Task: estimate the r2SCAN+rVV10 result for the reaction C8H20NSi* → CH2* + C7H18NSi* at a full inhibitor layer of (tert-butyl)(dimethylamino)dimethylsilane (bound by SiMe2(tBu)(NMe2) → SiC8H20N* + ½ H2; 1.9 per nm²) on clean Ru(0001) (simulation cell cross-section 1.57 nm²) (remark: other bonds change too).
Answer: Si-C distance at the transition state (a bond that the reaction breaks) 2.10 Å, lower bound on the transition state's imaginary frequency 104 cm-1 and zero-point correction to the activation barrier -0.03 eV

Task: estimate the r2SCAN+rVV10 result for the reaction 2 SiC4H11O3* → SiC4H12O3* + C4H9 + SiHO3* at a full inhibitor layer of butyltrihydroxysilane (bound by Si(nBu)(OH)3 → SiC4H11O3* + ½ H2; 5.6 per nm²) on clean (100) surface of TiN (simulation cell cross-section 1.78 nm²) (remark: other bonds change too).
Answer: Si-C distance at the transition state (a bond that the reaction breaks) 2.62 Å, lower bound on the transition state's imaginary frequency 342 cm-1 and zero-point correction to the activation barrier -0.10 eV

Task: estimate the r2SCAN+rVV10 result for the reaction Si-H* + Hf(MeCp)2Me(OMe) → Si-Me* + HfH(MeCp)2(OMe) (Hf(MeCp)2Me(OMe) = methoxo(methyl)bis(methylcyclopentadienyl)hafnium) on Si(110), with one H on each top Si atom (1.25 nm² cell).
Answer: Si-C distance at the transition state (a bond that the reaction forms) 1.96 Å, Hf-H distance at the transition state (a bond that the reaction forms) 2.98 Å, Si-H distance at the transition state (a bond that the reaction breaks) 1.62 Å and lower bound on the transition state's imaginary frequency 84 cm-1